First-principles data

calomel (ClHg) by r2SCAN -> magnetic moment 0.00 μB/atom
MnO3V (space group P-1) by r2SCANh -> calculated least direct gap 1.94 eV, density 4.89 g/cm³, energy above competing phases 9 meV/atom
CoFe3N4 (space group P-43m) by r2SCAN -> shear modulus 55 GPa, Young's modulus 148 GPa
BFeO4Sr (space group Pnma) by r2SCAN+U+rVV10 -> magnetic moment 0.00 μB/atom